DFT results

We ran r2SCAN+rVV10 on triclinic SbOF₃ (No. 2) and found that its elastic constant C11 is 24.8 GPa, its elastic constant C12 is 15.8 GPa, its elastic constant C13 is 17.6 GPa, its elastic constant C22 is 74.1 GPa, its elastic constant C23 is 32.8 GPa and its elastic constant C33 is 69.4 GPa.